Calculated properties

compound	symmetry	case	method	m*_DOS (all valleys, 300 K) [m0]	effective DOS at room temperature [×10¹⁹ per cm³]	S (model, 1e18 cm⁻³, 300 K) [μV K⁻¹]	modeled (S²σ)_max at room temperature [μW/(cm K²)]	clamped-ion dielectric permittivity ε(∞)	static dielectric constant
InAlN2	Pmc21	holes	PBEsol on HSE06 bands + spin-orbit coupling	1.9	6.6	530	13	5.20	9.9
tetragonal germanium dioxide	-	mobile holes (h⁺)	PBEsol on HSE06 bands	1.3	3.8	480	6.0	3.90	14.0
hexagonal InGaO3	P6_3/mmc	electron carriers	PBEsol on HSE06 bands	0.24	0.29	-260	4.4	4.00	12.3
1T-zirconium disulfide	-	electron carriers	PBEsol on HSE06 bands	2.1	7.5	-530	9.5	8.20	37.3